With PBE, we obtain for LaYSiCl in P3m1, No. 156 a theoretical density of 4.39 g/cm3, a decomposition energy (negative if stable) of 205 meV per atom, an atomization energy per atom of 4.72 eV per atom and a N(EF) of 0.58 per eV per atom. With r2SCAN, we obtain for AcIr3B2 in P6/mmm, No. 191 a theoretical density of 15.88 g/cm3, an atomization energy per atom of 6.80 eV per atom and a N(EF) of 0.37 per eV per atom. Calculations on TaReO6 in C2/m with r2SCAN+rVV10 yield a theoretical density of 7.40 g/cm3 and an atomization energy per atom of 6.44 eV per atom. With r2SCAN, we obtain for CaPoO3 in Pnma a theoretical density of 6.54 g/cm3, a decomposition energy (negative if stable) of -48 meV per atom and an atomization energy per atom of 4.57 eV per atom. With r2SCAN, we obtain for Sr2AlNbO6 in Fm-3m, No. 225 a theoretical density of 5.50 g/cm3, a decomposition energy (negative if stable) of -48 meV per atom and an atomization energy per atom of 6.36 eV per atom. Calculations on Cu3Ga in Pmmn, No. 59 with r2SCAN yield a theoretical density of 8.93 g/cm3, a decomposition energy (negative if stable) of -7 meV per atom, an atomization energy per atom of 3.74 eV per atom and a N(EF) of 0.29 per eV per atom. Calculations on tetragonal BaCoS2 in P4/nmm, No. 129 with r2SCAN+rVV10 yield a theoretical density of 4.89 g/cm3 and an atomization energy per atom of 4.76 eV per atom. Calculations on CaRe4Al8 in I4/mmm, No. 139 with r2SCAN yield a theoretical density of 7.84 g/cm3, a decomposition energy (negative if stable) of 40 meV per atom, an atomization energy per atom of 5.02 eV per atom and a N(EF) of 0.42 per eV per atom. With r2SCAN+U, we obtain for NaFe2O4 in P-1, No. 2 a theoretical density of 3.94 g/cm3. Calculations on Ni2RuZnGa2 in P-3m1, No. 164 with r2SCAN yield a theoretical density of 9.45 g/cm3, a decomposition energy (negative if stable) of 35 meV per atom, an atomization energy per atom of 4.12 eV per atom and a N(EF) of 0.49 per eV per atom. With PBE, we obtain for BaPtCd in Pnma, No. 62 a theoretical density of 9.07 g/cm3, a decomposition energy (negative if stable) of -13 meV per atom, an atomization energy per atom of 3.36 eV per atom and a N(EF) of 0.33 per eV per atom. With PBEsol, we obtain for KNaMoO4 in Fdd2 a theoretical density of 3.17 g/cm3. With r2SCAN+rVV10, we obtain for Na2ZrS3 in C2/m, No. 12 a theoretical density of 3.12 g/cm3 and an atomization energy per atom of 4.64 eV per atom. Calculations on Pr2FeCoSi6 in P4mm, No. 99 with r2SCAN yield a theoretical density of 5.68 g/cm3, a decomposition energy (negative if stable) of 42 meV per atom and a N(EF) of 0.32 per eV per atom. Calculations on AuI in P42/ncm, No. 138 with r2SCAN+rVV10 yield a theoretical density of 8.43 g/cm3, a decomposition energy (negative if stable) of 4 meV per atom and an atomization energy per atom of 2.66 eV per atom. Measurements on it find a density of 8.25 g/cm³ (293 K, pycnometry) and a cohesive energy of 117.4 kcal/mol (298 K). Calculations on NaPaO3 in Pnma with r2SCAN yield a theoretical density of 6.92 g/cm3, a decomposition energy (negative if stable) of 9 meV per atom and an atomization energy per atom of 6.50 eV per atom. With r2SCAN+rVV10, we obtain for Cs2CaBr4 in I4/mmm, No. 139 a theoretical density of 3.68 g/cm3, a decomposition energy (negative if stable) of 8 meV per atom and an atomization energy per atom of 3.58 eV per atom. With rev-vdW-DF2, we obtain for Zr2CBr2 MXene a theoretical density of 5.89 g/cm3, a decomposition energy (negative if stable) of -121 meV per atom and a N(EF) of 0.24 per eV per atom. With PBEsol, we obtain for GaPaTe in I4/mmm, No. 139 a theoretical density of 9.87 g/cm3 and a N(EF) of 0.85 per eV per atom. With r2SCAN, we obtain for ScNiGa5 in P4/mmm a theoretical density of 6.73 g/cm3, a decomposition energy (negative if stable) of -7 meV per atom, an atomization energy per atom of 3.73 eV per atom and a N(EF) of 0.34 per eV per atom. With r2SCAN, we obtain for RaPt in P63/mmc a theoretical density of 10.76 g/cm3, a decomposition energy (negative if stable) of -43 meV per atom, an atomization energy per atom of 4.32 eV per atom and a N(EF) of 0.21 per eV per atom. Calculations on LaCuGaGe2 in I4mm, No. 107 with LDA yield a theoretical density of 7.55 g/cm3 and a N(EF) of 0.27 per eV per atom. With r2SCAN, we obtain for Pb4Bi3Te9 in R-3m a theoretical density of 7.58 g/cm3, a decomposition energy (negative if stable) of 38 meV per atom, an atomization energy per atom of 2.75 eV per atom and a N(EF) of 0.27 per eV per atom. With r2SCAN+rVV10, we obtain for Hf2N2S in Immm, No. 71 a theoretical density of 8.42 g/cm3, a decomposition energy (negative if stable) of 68 meV per atom and an atomization energy per atom of 7.19 eV per atom.